## InGaZnO4 in the amorphous state, 19 O atoms (those within 4 Å of the defect) at an O vacancy holding one H (charge -1; as H on metal; the missing O was bonded to 3 In and 1 Ga; nearest metals Ga at 1.5 Å, Zn at 1.9 Å, Ga at 2.2 Å, Zn at 3.2 Å and Ga at 3.3 Å)
DFT-r2SCAN results
remark: not checked against measurements; a learned potential made the glass; metals trap two of the electrons, and in HSE06 such forms are almost never as stable as charge +1; without the cell's charged background, about 0.2 eV higher per unit of positive charge
initial-state contribution to the mean oxygen 1s binding-energy shift from the same atoms in the absence of the defect: -0.10 eV